Task: estimate the HSE06 result for Li replacing Al complexed with a vacancy on the N sublattice (Li_Al–V_N) in aluminum nitride (charge +2, spin 1/2, about Cs symmetry, nucleus: N with 3 Al at 1.88 to 1.90 Å and 1 Li at 2.20 Å, with the most spin).
Answer: principal ¹⁴N hyperfine value (smallest in size) -14.3 MHz, principal ¹⁴N hyperfine value (middle in size) -14.3 MHz, principal ¹⁴N hyperfine value (largest in size) 85.7 MHz and core-polarization part of the isotropic ¹⁴N hyperfine coupling -32.9 MHz

Task: estimate the r2SCAN+rVV10 result for the band of the antisymmetric C-H stretch of CH3 bonded to Al (4 modes per cell) at the reacting site before the step O-H* + O-AlMe2* → (O)2AlMe* + CH4 (earlier: AlMe3 monomer binds at O-H and loses Me as CH4) on amorphous InGaZnO4 with 6.9 OH per nm² (1.2 nm² cell) (remark: one small patch, and a learned potential made the glass; noisy force constants).
Answer: Cartesian force constant between the bond's two atoms (along the bond) 29.3 eV/Å²

Task: estimate the r2SCAN result for an O atom (bonded to 1 In and 2 Ga; 3.89 Å from the defect) at an O vacancy holding one H (charge -1; as H on metal; the missing O was bonded to 1 In, 1 Ga and 1 Zn; nearest metals Ga at 1.5 Å, In at 1.9 Å, Zn at 2.4 Å, Ga at 3.4 Å and Ga at 3.6 Å) in amorphous multicomponent oxide with In, Ga and Zn cations in a mole ratio of 2:1:1 (remark: such values missed their lab check; a learned potential made the glass; it may ionize in a larger cell; metals trap two of the electrons, and in HSE06 such forms are almost never as stable as charge +1).
Answer: quadrupole coupling C_Q of ¹⁷O 5.13 MHz and field-gradient asymmetry η 0.18

Task: estimate the PBEsol on HSE06 geometries result for an As-on-Ga antisite defect complexed with Te replacing As (As_Ga–Te_As) in gallium arsenide (charge 0, spin 1/2, about C3v symmetry, nucleus: As with 3 As at 2.51 Å, part of the defect and with the most spin) (remark: the isotropic part lacks core polarization; in a test radical the isotropic part was over 25% off the all-electron value).
Answer: isotropic ⁷⁵As hyperfine coupling a 702 MHz and axial ⁷⁵As hyperfine coupling b (A∥ = a + 2b) 99.3 MHz

Q: What does HSE06 give for Cu on Ge's site in diamond-cubic Ge in Fd-3m (at the measured lattice, charge -2, spin 1/2, about Cs symmetry, nucleus: Ge with 4 Ge at 2.45 to 2.46 Å, 4.1 Å from the atom with the most spin, mean of 2 alike) (remark: probably depends on the cell's size; sensitive to the k-mesh; the isotropic part lacks core polarization)?
A: The isotropic ⁷³Ge hyperfine coupling a is -6.87 MHz and the axial ⁷³Ge hyperfine coupling b (A∥ = a + 2b) is -1.93 MHz.

Task: estimate the r2SCAN result for V_O near an interface of the Al-doped HfO₂/SiO₂/Si(001) stack (0.8 Å into the amorphous SiO2 from interface 2, the first interface of SiO2 with HfO2, total charge 0, reaction: Si-Si + a free H atom → Si• + H-Si, or a bridge of H) (remark: one path at one site in one model; may include a change elsewhere in the stack; the start is hardly a minimum; not checked against measurements).
Answer: energy of the initial state relative to the neutral site alone and a free H atom -0.02 eV

Task: estimate the r2SCAN result for Bi replacing As (Bi_As) in indium arsenide (neutral charge state) (remark: the host's gap nearly or wholly closes in this functional).
Answer: on-site force constant of Bi (in any direction) 9.0 eV/Å²

Task: estimate the r2SCAN ΔSCF result for Mg replacing Hf complexed with Sc replacing Hf (Mg_Hf–Sc_Hf) in monoclinic hafnium oxide (charge -1, atom: Mg with 7 O at 2.03 to 2.30 Å, part of the defect) (remark: such values missed their lab check, which had only other elements; the frozen core may make Mg's shifts 10 to 20% too large).
Answer: core-level Mg 2p binding-energy shift (relative to Mg on Hf's site at charge -2) 0.44 eV, initial-state part of the Mg 2p shift (relative to Mg on Hf's site at charge -2) 0.44 eV and final-state (screening) part of the Mg 2p shift (relative to Mg on Hf's site at charge -2) 0.00 eV

Q: What does r2SCAN+rVV10 give for the reaction O-Sn(iPr)(NMe2)2* + H2O → O-Sn(iPr)(NMe2)(OH)* + HNMe2 (co-reactant's ligand exchange; following O-H* + Sn(iPr)(NMe2)3 → O-Sn(iPr)(NMe2)2* + HNMe2; the grafted Sn is bonded to one O of the surface) on hydroxylated In₂O₃ (bixbyite) (111), 3.4 bridging OH/nm^2 (1.78 nm² surface cell) (remark: not checked against measurements)?
A: The adsorption energy before reaction (negative if bound) is -0.80 eV, the reaction energy (from the separated reactants to the separated products) is 0.20 eV, the reaction energy (from the separated reactants to the separated products, at the best site found) is -0.17 eV, the reaction energy (from the separated reactants to the adsorbed products, before desorption) is -1.21 eV and the desorption energy of the gaseous product is 1.41 eV.

Task: estimate the BEEF-vdW + harmonic transition-state theory on rescaled rev-vdW-DF2 geometries and vibrations result for outward diffusion of N at the Si/Ti-terminated C54-TiSi2(131) surface (axes a < b < c, the most weakly bound atom of an adsorbed layer of 9.5 N atoms/nm² (7 per cell), with the others left on the surface, from its most stable site up to 2.15 Å deep to that on the surface) (remark: not checked against measurements; the layer reconstructs the surface, and other reconstructions may be lower; a lower route may have been missed).
Answer: log10 of the rate constant in s⁻¹ (200 °C) -9.0, log10 of the rate constant in s⁻¹ (300 °C) -5.2 and log10 of the rate constant in s⁻¹ (400 °C) -2.4

Task: estimate the r2SCAN+rVV10 result for a surface Cu atom (bonded to 9 Cu, and to Cl of the adsorbate; level with the adsorbate-free surface's top heavy atom; one of 2 alike) beside intact adsorbed CCl4 on bare Cu(111) (coverage 1.14 per nm²) (remark: at best metastable, as a reacted form is lower).
Answer: shortest bond length Cu-Cu 2.50 Å, longest bond length Cu-Cu 2.55 Å and bond length Cu-Cl (to the adsorbate) 2.64 Å

Q: What does r2SCAN+rVV10 give for an MFM capacitor at V = 0 (film: Pca21 Hf₀.₅Zr₀.₅O₂ (001), both electrodes: V (111)) (8 cation planes thick, ordered alloy, bcc V strained to fit the film, abrupt single-domain model, polarization counted from cubic fluorite, at the interface that the polarization points away from) (remark: not checked against measurements; an electrode reconstructed)?
A: The areal density of contacts from the film's O to the electrode's V is 21.5 per nm², the shortest length of contacts from the film's O to the electrode's V is 1.92 Å, the mean length of contacts from the film's O to the electrode's V is 2.06 Å, the areal density of contacts from the film's Hf to the electrode's V is 16.4 per nm², the shortest length of contacts from the film's Hf to the electrode's V is 2.90 Å and the mean length of contacts from the film's Hf to the electrode's V is 3.39 Å.